Computed values

With r²SCAN, we obtain for trigonal MoTaCS in P3m1 a N(E) within ~0.2 eV of E_F of 0.424 states/eV per atom and an avg. Fermi velocity v_F of 5.358 10⁵ m/s. With GGA-PBE, we obtain for CaF2-type CoSi2 a lowest zone-centre optic mode frequency (negative when imaginary) of 324.8 cm-1.